Simulation summary

compound & space group & case & theory & surface energy [J/m²] \\
\hline
hexagonal Laves phase VBe$_{2}$ & - & (10-10) slab & r²SCAN & 2.8 \\
MnNi$_{7}$As$_{2}$ & I4/mmm & (001) slab & r²SCAN & 1.4 \\
Pb2O3 & P21/c & (10-1) surface & r²SCAN & 0.5 \\
BaTaO$_{3}$ & Pm-3m & (210) slab & r²SCAN & 1.3 \\
ordered ZnSe$_{0.25}$S$_{0.75}$ & P-43m & (100) slab & r²SCAN & 0.7 \\
Ag2GaAlTe4 & I-4 & (102) surface & r²SCAN & 0.3 \\
TiMo$_{7}$ & P4/mmm & (210) slab & r²SCAN & 3.3 \\
La$_{2}$MgNi$_{16}$ & R3m & (21-31) slab & r²SCAN & 1.9 \\